Computed values

HSE06 + spin-orbit coupling gives electrons in Sr10(PO4)6S (P-3) a Seebeck coefficient α for a doping density of 1e+18/cm³ at 900 K of -624 uV/K, a Seebeck coefficient α for a doping density of 1e+19/cm³ at 900 K of -426 uV/K, a Seebeck coefficient α for a doping density of 1e+20/cm³ at 900 K of -234 uV/K and a Seebeck coefficient α for a doping density of 1e+21/cm³ at 900 K of -66 uV/K.

HSE06 + spin-orbit coupling gives holes in insoluble anhydrite (CaSO<sub>4</sub>) a Seebeck coefficient α for a doping density of 1e+18/cm³ at 900 K of 858 uV/K, a Seebeck coefficient α for a doping density of 1e+19/cm³ at 900 K of 660 uV/K, a Seebeck coefficient α for a doping density of 1e+20/cm³ at 900 K of 462 uV/K and a Seebeck coefficient α for a doping density of 1e+21/cm³ at 900 K of 266 uV/K.

HSE06 + spin-orbit coupling predicts that holes in antifluorite Na<sub>2</sub>S (Fm-3m, cubic) has a Seebeck coefficient α for a doping density of 1e+18/cm³ at 900 K of 906 uV/K, a Seebeck coefficient α for a doping density of 1e+19/cm³ at 900 K of 708 uV/K, a Seebeck coefficient α for a doping density of 1e+20/cm³ at 900 K of 510 uV/K and a Seebeck coefficient α for a doping density of 1e+21/cm³ at 900 K of 312 uV/K.

r2SCAN + spin-orbit coupling predicts that holes in B2 ZrZn (remark: The undoped crystal's own electrons and holes change the coefficient by 10 μV/K or more up to 10²¹ per cm³ at 300 K, up to 10²¹ at 600 K and up to 10²¹ at 900 K, and the second set's often at heavier doping and lower temperature too. Those values hang on the overlap, and on giving electrons and holes the same relaxation time. HSE06 gives these bands no gap) has a Seebeck coefficient α for a doping density of 1e+18/cm³ at 900 K of 5 uV/K, a Seebeck coefficient α for a doping density of 1e+19/cm³ at 900 K of 5 uV/K, a Seebeck coefficient α for a doping density of 1e+20/cm³ at 900 K of 10 uV/K and a Seebeck coefficient α for a doping density of 1e+21/cm³ at 900 K of 44 uV/K.

r2SCAN + spin-orbit coupling predicts that electrons in the conduction band of TlH<sub>5</sub>P<sub>2</sub>O<sub>8</sub> (C2/c, monoclinic) has a Seebeck coefficient α for a doping density of 1e+18/cm³ at 900 K of -757 uV/K, a Seebeck coefficient α for a doping density of 1e+19/cm³ at 900 K of -559 uV/K, a Seebeck coefficient α for a doping density of 1e+20/cm³ at 900 K of -360 uV/K and a Seebeck coefficient α for a doping density of 1e+21/cm³ at 900 K of -161 uV/K.

HSE06 + spin-orbit coupling predicts that electrons in LiNbO2 (R3m) has a Seebeck coefficient α for a doping density of 1e+18/cm³ at 900 K of -859 uV/K, a Seebeck coefficient α for a doping density of 1e+19/cm³ at 900 K of -661 uV/K, a Seebeck coefficient α for a doping density of 1e+20/cm³ at 900 K of -463 uV/K and a Seebeck coefficient α for a doping density of 1e+21/cm³ at 900 K of -266 uV/K.

r2SCAN + spin-orbit coupling gives holes in CaInNbO<sub>5</sub> (C2/c, monoclinic) a Seebeck coefficient α for a doping density of 1e+18/cm³ at 900 K of 804 uV/K, a Seebeck coefficient α for a doping density of 1e+19/cm³ at 900 K of 605 uV/K, a Seebeck coefficient α for a doping density of 1e+20/cm³ at 900 K of 406 uV/K and a Seebeck coefficient α for a doping density of 1e+21/cm³ at 900 K of 206 uV/K.

r2SCAN + spin-orbit coupling gives electrons in NbFeSb (F-43m) (remark: The undoped crystal's own electrons and holes change the coefficient by 10 μV/K or more up to 10¹⁸ per cm³ at 600 K and up to 10¹⁹ at 900 K, and the second set's often at heavier doping and lower temperature too. Those values hang on the gap, and on giving electrons and holes the same relaxation time. HSE06 gives these bands a gap of 1.25 eV) a Seebeck coefficient α for a doping density of 1e+18/cm³ at 900 K of -241 uV/K, a Seebeck coefficient α for a doping density of 1e+19/cm³ at 900 K of -374 uV/K, a Seebeck coefficient α for a doping density of 1e+20/cm³ at 900 K of -223 uV/K and a Seebeck coefficient α for a doping density of 1e+21/cm³ at 900 K of -86 uV/K.

HSE06 + spin-orbit coupling gives electrons in Sr2La2O5 (Cmce) a Seebeck coefficient α for a doping density of 1e+18/cm³ at 900 K of -673 uV/K, a Seebeck coefficient α for a doping density of 1e+19/cm³ at 900 K of -475 uV/K, a Seebeck coefficient α for a doping density of 1e+20/cm³ at 900 K of -279 uV/K and a Seebeck coefficient α for a doping density of 1e+21/cm³ at 900 K of -98 uV/K.

HSE06 + spin-orbit coupling gives electrons in BaVO2(PO4) (P21/c) (remark: The electrons are so heavy that they may hop rather than move in bands, which the calculation assumes) a Seebeck coefficient α for a doping density of 1e+18/cm³ at 900 K of -781 uV/K, a Seebeck coefficient α for a doping density of 1e+19/cm³ at 900 K of -582 uV/K, a Seebeck coefficient α for a doping density of 1e+20/cm³ at 900 K of -383 uV/K and a Seebeck coefficient α for a doping density of 1e+21/cm³ at 900 K of -180 uV/K.

r2SCAN + spin-orbit coupling predicts that holes in Cs<sub>2</sub>KAl<sub>3</sub>F<sub>12</sub> (R-3m, rhombohedral) (remark: The holes are so heavy that they may hop rather than move in bands, which the calculation assumes) has a Seebeck coefficient α for a doping density of 1e+18/cm³ at 900 K of 928 uV/K, a Seebeck coefficient α for a doping density of 1e+19/cm³ at 900 K of 729 uV/K, a Seebeck coefficient α for a doping density of 1e+20/cm³ at 900 K of 531 uV/K and a Seebeck coefficient α for a doping density of 1e+21/cm³ at 900 K of 332 uV/K.

HSE06 + spin-orbit coupling predicts that holes in Cu<sub>2</sub>CdGeTe<sub>3</sub>S (Cm, monoclinic) has a Seebeck coefficient α for a doping density of 1e+18/cm³ at 900 K of 263 uV/K, a Seebeck coefficient α for a doping density of 1e+19/cm³ at 900 K of 402 uV/K, a Seebeck coefficient α for a doping density of 1e+20/cm³ at 900 K of 233 uV/K and a Seebeck coefficient α for a doping density of 1e+21/cm³ at 900 K of 111 uV/K.